Simulation summary

rev-vdW-DF2 run on the reaction SiH4* + Cl* → SiH3* + HCl* on Si-terminated C54-TiSi2(111) precovered with 7.3 Cl per nm², 1.36 nm² cell (remark: the layer has a lower arrangement that the search missed; the surface itself rearranges; the layer rearranges into a higher form than its reference, and a lower one may exist; may include a further rebuilding of the surface; a lower path may have been missed) finished: length of the breaking Si-H bond in the transition state = 1.98 angstrom, H-Cl bond length in the transition state (forming bond) = 1.53 angstrom, rigid-slab imaginary frequency at the first-order saddle point, given as a positive number = 737 cm^-1, q_ads(TS), net Bader charge = -0.28 e, zero-point energy correction to the forward activation energy = -0.10 eV
rev-vdW-DF2 run on H loss from cyclo[CH(SiH)CHCHCHCH]* to the surface, giving cyclo[CH(Si)CHCHCHCH]* + H*, on Ni/Si-terminated NiSi(111) (remark: the saddle is mainly another motion than the bond's breaking) finished: length of the breaking Si-H bond in the transition state = 1.57 angstrom, rigid-slab imaginary frequency at the first-order saddle point, given as a positive number = 73 cm^-1, q_ads(TS), net Bader charge = -1.08 e, zero-point energy correction to the forward activation energy = -0.05 eV